Compound  Space group  System  Method  Remark  Result
tetragonal K1 O6 Ru2 Sc1  P4/mmm, No. 123  -  vdW-DF-cx  -  density of states within about 0.2 eV of the Fermi energy 0.611 states/eV per atom
tetragonal Co2 Ru1 Ta1  I4/mmm, No. 139  -  r²SCAN  -  density of states within about 0.2 eV of the Fermi energy 0.724 states/eV per atom; average Fermi velocity 3.310 10⁵ m/s
FeAlSi2  Cmcm  -  revTPSS  -  density of states within about 0.2 eV of the Fermi energy 0.357 states/eV per atom
tetragonal molybdenum monoboride  I41/amd, No. 141  -1.5% uniaxial strain along [001]  optB88-vdW  -  density of states within about 0.2 eV of the Fermi energy 0.334 states/eV per atom
tetragonal Al1 Co5 Ga4  P4/mmm, No. 123  +1.5% uniaxial strain along [110]  r²SCAN  doubtful: the average over energy may be far from the value at the Fermi level itself, and can even change the other way  density of states within about 0.2 eV of the Fermi energy 0.565 states/eV per atom
YCuZnAl2  I4mm  -  DFT-LDA  -  density of states within about 0.2 eV of the Fermi energy 0.400 states/eV per atom
tetragonal Sb2 Ta1 Ti5  P-4m2, No. 115  +1% uniaxial strain along [001]  AM05  doubtful: the average over energy may be far from the value at the Fermi level itself, and can even change the other way  density of states within about 0.2 eV of the Fermi energy 1.570 states/eV per atom
trigonal Al1 Au6 La2  P-3m1, No. 164  +0.8% uniaxial strain along [0001]  HSE  -  density of states within about 0.2 eV of the Fermi energy 0.365 states/eV per atom; elastic strain energy 0.304 meV per atom; uniaxial tensile stress (negative in compression) 0.506 GPa
tetragonal Co1 Ga2 Mg1 Rh4  P4/mmm, No. 123  +2.4% shear strain between [001] and [110]  HSE  -  density of states within about 0.2 eV of the Fermi energy 0.290 states/eV per atom; DOS spin polarization near E_F -12.66 %; largest on-site spin moment 2.473 μB
tetragonal Ag1 Au8  I4/mmm, No. 139  +0.5% uniaxial strain along [110]  r²SCAN  doubtful  density of states within about 0.2 eV of the Fermi energy 0.238 states/eV per atom
cubic Co1 Fe7  Fm-3m, No. 225  on the lattice of CoCu7  rVV10  -  density of states within about 0.2 eV of the Fermi energy 1.346 states/eV per atom; DOS spin polarization near E_F -60.12 %; largest on-site spin moment 2.589 μB
monoclinic La4 P2 S1 Sb1  P2/m, No. 10  -  r²SCAN+SOC  -  density of states within about 0.2 eV of the Fermi energy 0.299 states/eV per atom
cubic Ir1 Re3  Pm-3m, No. 221  -  HSE  -  density of states within about 0.2 eV of the Fermi energy 0.503 states/eV per atom; average Fermi velocity 7.744 10⁵ m/s
tetragonal Pd5 Ti3  P4/mmm, No. 123  at 20 GPa  r²SCAN+SOC  -  density of states within about 0.2 eV of the Fermi energy 0.578 states/eV per atom
tetragonal Al4 Au3 Ge1 La2  P-4m2, No. 115  -2% uniaxial strain along [100]  r²SCAN  -  density of states within about 0.2 eV of the Fermi energy 0.357 states/eV per atom; elastic strain energy 2.532 meV per atom; uniaxial tensile stress (negative in compression) -2.130 GPa
monoclinic Ni1 Pd1 Pt2 Zr4  Pm, No. 6  +1.6% biaxial strain in the (001) plane, other dimensions held  HSE  -  density of states within about 0.2 eV of the Fermi energy 0.509 states/eV per atom; elastic strain energy 10.57 meV per atom; average in-plane normal stress (+ tensile, − compressive) 5.541 GPa
trigonal Co3 Ge1 Mn2  P-3m1, No. 164  -  AM05+SOC  -  density of states within about 0.2 eV of the Fermi energy 0.349 states/eV per atom; largest on-site spin moment 2.893 μB; largest magnitude of the atomic orbital moment μ_L 0.033 μB
tetragonal Au1 Pd3 Y2  P4mm, No. 99  +0.5% uniaxial strain along [100]  r²SCAN  doubtful  density of states within about 0.2 eV of the Fermi energy 0.381 states/eV per atom
tetragonal Ge2 La1 Ru2 Sr1  P4mm, No. 99  +6.75% shear strain between [100] and [001]  DFT-LDA  -  density of states within about 0.2 eV of the Fermi energy 0.719 states/eV per atom; elastic strain energy 6.963 meV per atom; shear stress 1.519 GPa
tetragonal Au1 Ba1 Cd1 Ge2  I-4m2, No. 119  -  r²SCAN  -  density of states within about 0.2 eV of the Fermi energy 0.266 states/eV per atom
cubic Mo3 Ti1  Fm-3m, No. 225  at 5 GPa  revTPSS  -  density of states within about 0.2 eV of the Fermi energy 0.767 states/eV per atom; average Fermi velocity 5.887 10⁵ m/s
tetragonal Si1 Ta7  I4/mmm, No. 139  -  GGA-PBEsol  -  density of states within about 0.2 eV of the Fermi energy 1.019 states/eV per atom
cubic Nb1 Pt3  Pm-3m, No. 221  -  AM05  -  density of states within about 0.2 eV of the Fermi energy 1.389 states/eV per atom; average Fermi velocity 2.466 10⁵ m/s
trigonal Mo1 Re1 S3 Se1  P3m1, No. 156  -  rev-vdW-DF2  doubtful: the average over energy may be far from the value at the Fermi level itself, and can even change the other way  density of states within about 0.2 eV of the Fermi energy 0.554 states/eV per atom